Simulation summary

PET-MAD-S 1.6+D3(BJ) (machine-learned potential) predicts that Ga4InYN6 (space group Cm) (+3.6% (010) biaxial strain) has a strain energy of 29.36 meV/atom and an average of the two in-plane principal stresses (tension taken as positive) of 10.06 GPa. GGA-PBE predicts that YKS2 (space group R-3m) (+3% (0001) biaxial strain) has a strain energy of 14.12 meV/atom and an average of the two in-plane principal stresses (tension taken as positive) of 2.777 GPa. rigid-ion Morse (force field) predicts that Ti2CaBaO6 (space group P4/mmm) (-0.5% uniaxial deformation along [110]) has a strain energy of 0.245 meV/atom and a uniaxial stress (tension positive) of -1.307 GPa. GFN1-xTB (tight binding) gives monoclinic Ga2O3 (+3% uniaxial deformation along [100]) a strain energy of 3.003 meV/atom and a uniaxial stress (tension positive) of 2.741 GPa. SevenNet-l3i5 (machine-learned potential) gives NiCoRuSi6 (space group P3m1) (-1% uniaxial deformation along [1-100]) a strain energy of 0.189 meV/atom and a uniaxial stress (tension positive) of -0.460 GPa. GGA-PBEsol gives Al4PSbAs2 (space group I-4) ((001) in-plane biaxial strain of +2.4%, no out-of-plane cell relaxation) a strain energy of 12.51 meV/atom and an average of the two in-plane principal stresses (tension taken as positive) of 3.402 GPa. PET-OMat-S+D3(BJ) (machine-learned potential) predicts that SnGeSb4Te8 (space group Cm) (+2.4% (001) biaxial strain) has a strain energy of 9.355 meV/atom and an average of the two in-plane principal stresses (tension taken as positive) of 1.825 GPa. MACE-MPA-0+D3(BJ) (machine-learned potential) predicts that tetragonal InLiO2 (-1.5% (001) biaxial strain) has a strain energy of 4.082 meV/atom and an average of the two in-plane principal stresses (tension taken as positive) of -4.112 GPa. GGA-PBEsol gives GeSiO4 (space group I-4) (+1.2% (110) biaxial strain) a strain energy of 0.616 meV/atom and an average of the two in-plane principal stresses (tension taken as positive) of 0.819 GPa. SevenNet-l3i5 (machine-learned potential) gives an isolated sheet of Bi2CrS2Te2 (under an in-plane biaxial strain of +1.5%) a strain energy of 2.464 meV/atom and a mean in-plane 2D stress (positive = tensile) of 1.245 N/m. GGA-PBE predicts that AlGaPSb (space group R3m) (+1.5% (10-10) biaxial strain) has a strain energy of 4.597 meV/atom and an average of the two in-plane principal stresses (tension taken as positive) of 1.853 GPa. GGA-PBEsol gives In2GaScN4 (space group I-4) (+2.4% biaxial strain in the (100) plane, other dimensions held) a strain energy of 14.85 meV/atom and an average of the two in-plane principal stresses (tension taken as positive) of 6.931 GPa. SevenNet-0 (machine-learned potential) predicts that Li4Co3OF8 (space group Cm) (+1% biaxial strain in the (100) plane) has a strain energy of 0.734 meV/atom and an average of the two in-plane principal stresses (tension taken as positive) of 1.159 GPa. PET-MAD-S 1.6 (machine-learned potential) gives GeSi5N8 (space group Pm) (-1.5% (010) biaxial strain) a strain energy of 7.960 meV/atom and an average of the two in-plane principal stresses (tension taken as positive) of -8.073 GPa. DFT-LDA predicts that tsumoite (BiTe) (+2.4% (0001) biaxial strain) has a strain energy of 8.135 meV/atom and an average of the two in-plane principal stresses (tension taken as positive) of 1.607 GPa. MACE-MPA-0+D3(BJ) (machine-learned potential) predicts that AlGaIn2O6 (space group Cm) (+1% (100) biaxial strain) has a strain energy of 1.382 meV/atom and an average of the two in-plane principal stresses (tension taken as positive) of 1.854 GPa. r2SCAN meta-GGA predicts that HfSiO4 (space group I41/amd) (+2.25% shear strain between [100] and [001]) has a strain energy of 1.981 meV/atom and a shear stress of 2.616 GPa. PET-OMat-S (machine-learned potential) gives Ta2O5 (space group Pmmn) ((001) in-plane biaxial strain of +2.25%, no out-of-plane cell relaxation) a strain energy of 23.12 meV/atom and an average of the two in-plane principal stresses (tension taken as positive) of 11.03 GPa. PET-OMat-S (machine-learned potential) gives a sheet of WMoSe3Te (-1.5% uniaxial strain along a shortest lattice vector) a strain energy of 2.203 meV/atom and a uniaxial stress as force per unit width (positive for tension) of -1.460 N/m. PET-OMat-S+D3(BJ) (machine-learned potential) gives colquiriite-type CrCaLiF6 (+4.5% shear deformation between [1-100] and [0001]) a strain energy of 3.731 meV/atom and a shear stress of 2.107 GPa. rigid-ion Morse (force field) gives SnSiO4 (space group Pnc2) (+3.38% shear deformation between [001] and [010]) a strain energy of 3.426 meV/atom and a shear stress of 3.079 GPa. GGA-PBE gives LiH (space group Fm-3m) (-2% biaxial strain in the (111) plane) a strain energy of 2.281 meV/atom and an average of the two in-plane principal stresses (tension taken as positive) of -2.386 GPa. GGA-PBEsol predicts that an isolated sheet of BN (under an in-plane biaxial strain of +0.8%) has a strain energy of 3.307 meV/atom and a mean in-plane 2D stress (positive = tensile) of 2.788 N/m. PBE+D3 gives Al2Ga2PSb3 (space group Pm) ((001) in-plane biaxial strain of +2.25%, no out-of-plane cell relaxation) a strain energy of 11.04 meV/atom and an average of the two in-plane principal stresses (tension taken as positive) of 2.723 GPa. PET-OMat-S (machine-learned potential) predicts that Cd2HgZnSe4 (space group Cm) (+2% biaxial strain in the (001) plane) has a strain energy of 4.228 meV/atom and an average of the two in-plane principal stresses (tension taken as positive) of 1.171 GPa. PET-MAD-S 1.6 (machine-learned potential) gives AlGa3In2N6 (space group P3m1) ((11-20) in-plane biaxial strain of +1.6%, no out-of-plane cell relaxation) a strain energy of 8.092 meV/atom and an average of the two in-plane principal stresses (tension taken as positive) of 6.246 GPa. SevenNet-0 (machine-learned potential) gives Hf2N2O (space group C2/c) (-2% (001) biaxial strain) a strain energy of 11.19 meV/atom and an average of the two in-plane principal stresses (tension taken as positive) of -7.068 GPa. GGA-PBE predicts that GaAlSbBi (space group P3m1) ((0001) in-plane biaxial strain of +1.5%, no out-of-plane cell relaxation) has a strain energy of 4.279 meV/atom and an average of the two in-plane principal stresses (tension taken as positive) of 1.451 GPa. PET-OMat-S (machine-learned potential) gives TaAlO4 (space group Cmc21) (-0.75% (001) biaxial strain) a strain energy of 1.165 meV/atom and an average of the two in-plane principal stresses (tension taken as positive) of -2.132 GPa. GGA-PBEsol predicts that Ta3CN2 (space group Amm2) (+1% (010) biaxial strain) has a strain energy of 4.348 meV/atom and an average of the two in-plane principal stresses (tension taken as positive) of 6.055 GPa. Tersoff (force field) predicts that GeSi11 (space group Cm) (-0.8% (001) biaxial strain) has a strain energy of 1.451 meV/atom and an average of the two in-plane principal stresses (tension taken as positive) of -1.444 GPa. GGA-PBE gives stannite SnHgCu2Se4 (+4.5% shear deformation between [100] and [001]) a strain energy of 4.560 meV/atom and a shear stress of 1.267 GPa.